First-principles data

We ran r2SCAN on the (0 1 0) surface plane of MoNbTa [Fmm2] and found that its work function is 4.73 eV. When the (30-31) surface plane of InMgHo [P-62m] is calculated with r2SCAN, the work function is 3.79 eV. We ran r2SCAN on the (0 0 1) surface plane of Ac3P2S [Immm] and found that its work function is 1.91 eV. We ran r2SCAN on the (1 1 0) surface plane of Mn2Si [I4/mmm] and found that its work function is 4.26 eV. We ran r2SCAN on the (11-21) surface of YPd3Ga2 [P6/mmm] and found that its work function is 4.33 eV. When the (10-12) surface plane of ZnMgY [P-62m] is calculated with r2SCAN, the work function is 3.32 eV. We ran r2SCAN on the (2 0 -1) surface plane of Hf3As [C2/c] and found that its work function is 3.39 eV. When the (3 1 0) surface plane of NbHf4N5 [I4/m] is calculated with PBEsol, the work function is 2.48 eV. When the (10-12) surface plane of ZnCaSi [P63/mmc] is calculated with r2SCAN, the work function is 3.80 eV. When the (0 0 1) surface plane of Ta3Te [P4/nmm] is calculated with rev-vdW-DF2, the work function is 4.15 eV. We ran r2SCAN on the (3 1 -2) surface plane of CoTa2Si2 [C2/m] and found that its work function is 4.27 eV. When the (1 1 -2) surface plane of Sn2AgSe3 [C2/m] is calculated with r²SCAN+rVV10, the work function is 4.70 eV. We ran r2SCAN on the (0 4 1) surface plane of Ga4Rh2Sc5 [Pbam] and found that its work function is 3.72 eV. We ran r2SCAN on the (1 0 0) surface plane of Al2Mn2Ge [C2/m] and found that its work function is 4.27 eV. We ran r2SCAN on the (01-11) surface plane of ZnNi2Si2 [P-3m1] (without spin polarization) and found that its work function is 4.62 eV. We ran r2SCAN on the (0 2 1) surface plane of IrMn3Sc2 [C2/m] and found that its work function is 3.89 eV. We ran r²SCAN+rVV10 on the (10-10) surface plane of AlLu4N3 [P63/mmc] and found that its work function is 2.97 eV. We ran r2SCAN on the (3 1 0) surface plane of W4Ta [I4/m] and found that its work function is 4.81 eV. We ran r2SCAN on the (01-15) surface of CaSc2O [R-3m] and found that its work function is 3.14 eV. We ran r2SCAN on the (0 0 1) surface plane of Nb2Ta2SrO6 [P4/mmm] and found that its work function is 2.64 eV. When the (110) surface of Ta2Fe7 [Fmmm] is calculated with r2SCAN, the work function is 4.18 eV. We ran r2SCAN on the (20-21) surface plane of Al3Ni2Th [P6/mmm] (without spin polarization) and found that its work function is 3.82 eV. When the (10-14) surface plane of Hf4BN2 [R-3m] is calculated with r2SCAN, the work function is 3.71 eV. When the (110) surface of MgPt3 [Pm-3m] is calculated with r2SCAN, the work function is 4.73 eV.